Computed values

compound	space group	system	method	remark	result
rutile GeO₂	-	nitrogen on the oxygen site next to nitrogen on the oxygen site (N(O)–N(O)), charge -1, C1 symmetry, local vibrational mode: the 2nd highest of 2, mainly a stretch of Ge-N	RPBE at r2SCAN's lattice	its lab check passed, but had no case like this; may lie within the host's longitudinal optical band	harmonic wavenumber 909 cm-1
amorphous HfO2 on monolayer MoS2	-	O atom (bonded to 3 Hf at 1.97 to 2.20 Å; 2.1 Å from the defect's centre; 3.3 Å into the amorphous HfO2 from the interface) at an O vacancy (charge 0; 4.2 Å into the amorphous HfO2 from the interface) in a stack	PBEsol ΔSCF on HSE06+D3(BJ) geometries	atoms' shifts narrowly missed their lab check; one small model of the interface	core-level O 1s binding-energy shift (relative to the same atom without the defect) 0.37 eV; initial-state part of the O 1s shift (relative to the same atom without the defect) 0.48 eV; final-state (screening) part of the O 1s shift (relative to the same atom without the defect) -0.11 eV
amorphous In-Ga oxide (In:Ga = 1:2)	-	O atom (bonded to 2 In and 1 Ga at 1.89 to 2.13 Å), defect-free, quenched sample 5	LAK on r2SCAN geometries	such values missed their lab check; a learned potential made the glass	quadrupole coupling C_Q of ¹⁷O 3.98 MHz
Q³ α-cristobalite SiO₂(101) surface (4.9 SiOH nm⁻²)	-	loss peak (mostly the O-H stretch of weakly hydrogen-bonded OH bonded to Si) in the infrared difference spectrum (after less before, reacting groups only, field normal to the surface, 20 cm-1 line width) of the step O-MoCl4* + H2S → O-MoCl3(SH)* + HCl (earlier: MoCl5 binds at O-H and loses Cl as HCl), 1.6 nm² per periodic cell	r2SCAN+rVV10	such values missed their lab check in r2SCAN+rVV10; the product may have lower forms	harmonic wavenumber 3699 cm-1
gas-phase reaction CH2CHNCCH2 → CH2CNH + C2H2	-	-	RPBE//PBE0-D3(BJ)	the same calculation in ωB97M-V missed its lab check on main-group barriers	activation enthalpy at 298 K (one step) 313.9 kJ/mol
Ga₂O₃ in the amorphous state	-	Ga atom (bonded to 4 O; 3.49 Å from the defect) at interstitial H (charge +1; as a hydroxyl; nearest metals Ga at 2.4 Å, Ga at 2.4 Å, Ga at 2.6 Å, Ga at 2.7 Å and Ga at 3.4 Å)	DFT-r2SCAN	not checked against measurements; a learned potential made the glass; without the cell's charged background, about 0.2 eV higher per unit of positive charge; with the core hole its sign may differ	initial-state Ga 1s binding-energy shift (relative to its element's mean in the defect-free film) -0.03 eV; initial-state Ga 1s binding-energy shift (relative to the same atom without the defect) 0.04 eV
clean silicon (111) surface with its 2×2 adatom–rest-atom reconstruction	-	Cl atom (in ClMoO2; bonded to Mo) of reacted MoO2Cl2 (split into ClMoO2 (on Si) and Cl (on Si)), θ = 0.65 nm⁻²	HSE06 ΔSCF on r2SCAN+rVV10 geometries	its lab check passed, but had no case like this; the real surface's full reconstruction is left out; other products may be lower	core-level Cl 2p3/2 binding energy (from the vacuum level of the adsorbate-free surface, calibrated to one measured line) 203.41 eV
amorphous In-Ga mixed oxide with a molar In-to-Ga ratio of 1:1	-	In atom (neighbours O at 2.07, 2.13, 2.14, 2.18, 2.22 and 2.45 Å; nearest metal Ga at 2.99 Å), sample 7, generated by quenching, no defect introduced	LAK ΔSCF on r2SCAN geometries	not checked against measurements; a learned potential made the glass	core-level In 3d binding-energy shift (relative to its element's mean in the defect-free film) -0.17 eV
wurtzite GaN	P63mc	In on Ga's site next to Li on Ga's site, charge -1, spin 1/2, about Cs symmetry, nucleus: N with 4 Ga at 1.95 to 1.96 Å, 2.98 Å from the atom with the most spin, mean of 2 alike	r2SCAN on HSE06 geometries	in a test radical the isotropic part was over 25% off the all-electron value	isotropic ¹⁴N hyperfine coupling a 4.66 MHz; axial ¹⁴N hyperfine coupling b (A∥ = a + 2b) 2.77 MHz
a-InGaZnO₄ surface at a coverage of 6.9 OH/nm²	-	band of the bend of OH bonded to In and Zn (the higher in wavenumber of 2 such; one mode per cell) at the reacting site before the step O-H* + O-SiH2(NEt2)* → (O)2SiH2* + HNEt2 (earlier: SiH2(NEt2)2 binds at O-H and loses NEt2 as HNEt2), 1.2 nm² per periodic cell	r2SCAN+rVV10	not checked against measurements; one small patch, and a learned potential made the glass	infrared intensity (per cell, field normal to the surface) 0.0 km/mol
H₂ adsorbate on a fluorinated wurtzite-type ZnO(101̄0) slab, 11.9 F atoms/nm²	-	undissociated, 0.75 molecules/nm²	r2SCAN+rVV10	the surface is metastable, as it has a lower form	net Bader charge on the adsorbate 0.01 e; vacuum level shift on adsorption -0.03 eV
the gas-phase reaction Nb((CH3)3CN)(N(CH3)2)3 → Nb((CH3)3CN)(CH3NCH2)(N(CH3)2) + HN(CH3)2	-	-	PBE0-D3(BJ)	the same calculation in ωB97M-V missed its lab check on main-group barriers; the saddle lies below the separated products	activation entropy at 298 K and 1 bar (one step) -14 J/(mol K)